DFT results

| compound | system | functional | remark | reaction energy (to the adsorbed products, before desorption) [eV] |
|---|---|---|---|---|
| Ru(0001) with 1.0 O/nm² on the terrace | etch step *Ru + *O → RuO(g) (the Ru is an adatom, and takes O from the terrace), 1.01 nm² slab cell | r2SCAN+rVV10 | not checked against measurements | 0.32 |